Formula & Functional & Remark & Minimum energy thermochemically required for the reaction at 0 K [eV] \\
\hline
gas-phase dissociative electron attachment e⁻ + GeCl3(OSiMe3) → GeCl3⁻ + OSiMe3 & B2GP-PLYP-D3(BJ)//ωB97X-D3(BJ) & not checked against measurements & 0.76 \\
ionizing electron–Ru(C$_2$H$_4$)(CO)$_4$ collision producing Ru(CO)$_4$ + C$_2$H$_4$⁺ + 2e in the gas phase & ωB97M-V//ωB97X-D3(BJ) & not checked against measurements & 11.48 \\
gas-phase dissociative electron attachment e⁻ + Sn(NEtMe)3 → Sn(NEtMe)2⁻ + NEtMe & r²SCAN-D4//ωB97X-D3(BJ) & not checked against measurements & 0.21 \\
process AgH(g) + e⁻ → Ag(g) + H⁺(g) + 2e⁻ & B2GP-PLYP-D3(BJ)//ωB97X-D3(BJ) & not checked against measurements & 15.73 \\
dissociative ionization channel Ag(allyl)(g) + e⁻ → Ag⁺(g) + allyl(g) + 2 e⁻ & ωB97M-V//ωB97X-D3(BJ) & not checked against measurements; unsure, as CCSD(T) disagrees & 8.52 \\
the gas-phase dissociative ionization e⁻ + Zr(OMe) → Zr + OCH3⁺ (rearranged) + 2 e⁻ & r²SCAN-D4//ωB97X-D3(BJ) & not checked against measurements; an atom's spin-orbit lowering may be too small & 12.13 \\
gas-phase EI fragmentation pathway GeOF + e⁻ → GeO + F⁺ + 2e⁻ & PBE0-D3(BJ)//ωB97X-D3(BJ) & not checked against measurements & 20.12 \\
the gas-phase dissociative ionization e⁻ + TeF4 → TeF3⁺ + F + 2 e⁻ & PBE0-D3(BJ)//ωB97X-D3(BJ) & not checked against measurements & 12.75 \\